{"compound": "(110)-oriented Cu2PdPt surface", "space_group": "Fm-3m, no. 225", "system": "6.3 Å thick film", "method": "PET-OMat-S (machine-learned potential)", "surface energy γ [J m-2]": 1.5}
{"compound": "ZrV2O7 (zirconium vanadate)", "space_group": "Pa-3, no. 205", "system": "lanthanum substitutional on zirconium, 1-in-4 replacement", "method": "DFT (r2SCAN)", "theoretical widest DOS gap near the Fermi level EF [eV]": 2.977, "theoretical energy gap between occupied and unoccupied states [eV]": 0.000, "observed": "undoped ZrV2O7 (Pa-3): optical gap 2.05 eV (ceramic, 298 K, UV-vis absorption)"}
{"compound": "KScS2", "space_group": "R-3m", "system": "Cl substituting for S, 1 in 14", "method": "r2SCAN+D3(BJ)-ATM", "energy of substitution [eV]": 0.3}
{"compound": "Ca3Co4Ga2", "space_group": "C2/m", "system": "(010) surface, 8.2 Å film", "method": "hybrid DFT (HSE06)", "remark": "doubtful: it includes the strain energy of another functional's geometry", "surface energy γ [J m-2]": 1.1}
{"compound": "MoSi8VW2", "space_group": "P4/mmm, no. 123", "system": "germanium substitutional on silicon (next to 5 Si, 4 V and 1 W), 1-in-32 replacement", "method": "DFT (r2SCAN)", "a-axis lattice constant [Å]": 3.190, "c-axis lattice parameter [Å]": 15.62, "average bond length at the dopant site (10 nearest neighbors) [Å]": 2.610, "relative change in volume per atom [%]": 0.406}
{"compound": "Ca5CoO6", "space_group": "C2/m", "method": "GW (G₀W₀@r2SCAN)", "theoretical widest DOS gap near the Fermi level EF [eV]": 3.824, "theoretical energy gap between occupied and unoccupied states [eV]": 3.824}
{"compound": "MnCu2Zn6", "space_group": "C2/m", "system": "(001) surface, 11.3 Å film", "method": "hybrid DFT (HSE06)", "remark": "not the ground state", "electron work function [eV]": 4.2}
{"compound": "Ba3Cu2Fe2O5Se2", "space_group": "Fmmm, no. 69", "system": "lead substitutional on copper, 1-in-4 replacement", "method": "DFT (r2SCAN)", "remark": "not the ground state", "a-axis lattice constant [Å]": 5.799, "lattice constant b [Å]": 5.772, "c-axis lattice parameter [Å]": 29.84, "average bond length at the dopant site (4 nearest neighbors) [Å]": 2.831, "relative change in volume per atom [%]": 7.010}